DFT results

Task: estimate the r2SCAN with semicore states result for an O atom (bonded to 1 In, 1 Ga and 1 Zn at 1.80 to 2.10 Å) in InGaZnO4 (amorphous, low density, 4.75 g/cm³) (defect-free, quenched sample 2) (remark: such values missed their lab check; a learned potential made the glass).
Answer: quadrupole coupling C_Q of ¹⁷O 3.44 MHz

Q: What does r2SCAN with semicore states give for an O atom (bonded to 1 Ga and 2 Zn at 1.83 to 1.93 Å) in a-InGaZnO (In:Ga:Zn = 2:1:1) (defect-free, quenched sample 3) (remark: such values missed their lab check; a learned potential made the glass)?
A: The quadrupole coupling C_Q of ¹⁷O is 4.89 MHz.

Q: What does LAK on r2SCAN geometries give for an O atom (bonded to 1 In and 3 Zn at 1.92 to 2.11 Å) in a-InGaZnO (In:Ga:Zn = 2:1:3) (defect-free, quenched sample 2) (remark: such values missed their lab check; a learned potential made the glass)?
A: The quadrupole coupling C_Q of ¹⁷O is 2.11 MHz.

Q: What does LAK on r2SCAN geometries give for an O atom (bonded to 4 In; 3.83 Å from the defect) at an O vacancy holding two H (charge 0; as two H on metals; the missing O was bonded to 3 In and 1 Zn; nearest metals Zn at 2.1 Å, In at 2.2 Å, In at 2.3 Å, In at 2.5 Å and Zn at 3.1 Å) in amorphous In-Ga-Zn oxide (In:Ga:Zn = 4:2:3) (remark: such values missed their lab check; a learned potential made the glass)?
A: The quadrupole coupling C_Q of ¹⁷O is -3.12 MHz.

Task: estimate the LAK on r2SCAN geometries result for an O atom (bonded to 4 In; 2.83 Å from the defect) at an O vacancy holding two H (charge 0; as two H on metals; the missing O was bonded to 3 In; nearest metals In at 1.9 Å, In at 2.1 Å, In at 2.1 Å, In at 3.7 Å and In at 3.7 Å) in amorphous In-Ga oxide (In:Ga = 3:1) (remark: such values missed their lab check; a learned potential made the glass).
Answer: quadrupole coupling C_Q of ¹⁷O 3.46 MHz

Task: estimate the HSE06 on r2SCAN geometries result for an O atom (bonded to 1 In and 3 Zn at 1.89 to 2.30 Å) in a-InGaZnO (In:Ga:Zn = 3:1:2) (defect-free, quenched sample 2) (remark: such values missed their lab check; a learned potential made the glass).
Answer: quadrupole coupling C_Q of ¹⁷O 2.09 MHz

Q: What does r2SCAN give for an O atom (bonded to 1 Ga and 3 Zn; 3.83 Å from the defect) at interstitial H (charge -1; as a hydroxyl; nearest metals Zn at 2.4 Å, Zn at 2.4 Å, Zn at 2.6 Å, Ga at 2.7 Å and Ga at 2.8 Å) in a-InGaZnO (In:Ga:Zn = 1:3:6) (remark: such values missed their lab check; a learned potential made the glass; metals trap two of the electrons, and in HSE06 such forms are almost never as stable as charge +1; includes a lasting rearrangement of the glass)?
A: The quadrupole coupling C_Q of ¹⁷O is 2.31 MHz and the field-gradient asymmetry η is 0.57.

Q: What does LAK on r2SCAN geometries give for an O atom (bonded to 2 In and 2 Zn; 2.78 Å from the defect) at an O vacancy (charge 0; the missing O was bonded to 2 In and 3 Zn; nearest metals Zn at 1.7 Å, In at 2.0 Å, Zn at 2.2 Å, Zn at 2.6 Å and In at 2.6 Å) in amorphous InZnO_x (In/Zn = 1/1) (remark: such values missed their lab check; a learned potential made the glass)?
A: The quadrupole coupling C_Q of ¹⁷O is -2.26 MHz.

Q: What does r2SCAN give for an O atom (bonded to 3 In and 1 Ga; 3.59 Å from the defect) at interstitial H (charge +1; as a hydroxyl; nearest metals Ga at 2.5 Å, Ga at 2.6 Å, In at 2.7 Å, In at 2.8 Å and In at 2.9 Å) in amorphous InGaO_x (In/Ga = 2/1) (remark: such values missed their lab check; a learned potential made the glass)?
A: The quadrupole coupling C_Q of ¹⁷O is 1.77 MHz and the field-gradient asymmetry η is 0.19.

Q: What does r2SCAN with semicore states give for an O atom (bonded to 2 In, 1 Ga and 1 Zn at 1.91 to 2.51 Å) in a-InGaZnO (In:Ga:Zn = 3:1:1) (defect-free, quenched sample 3) (remark: such values missed their lab check; a learned potential made the glass)?
A: The quadrupole coupling C_Q of ¹⁷O is 1.94 MHz.

Q: What does LAK on r2SCAN geometries give for an O atom (bonded to 2 In and 1 Zn at 1.99 to 2.09 Å) in amorphous In-Ga-Zn oxide (In:Ga:Zn = 1:3:2) (defect-free, quenched sample 2) (remark: such values missed their lab check; a learned potential made the glass)?
A: The quadrupole coupling C_Q of ¹⁷O is 5.71 MHz.

Q: What does HSE06 on r2SCAN geometries give for an O atom (bonded to 3 Ga at 1.81 to 1.92 Å) in amorphous Ga2O3 (defect-free, quenched sample 3) (remark: such values missed their lab check; a learned potential made the glass)?
A: The quadrupole coupling C_Q of ¹⁷O is 4.55 MHz.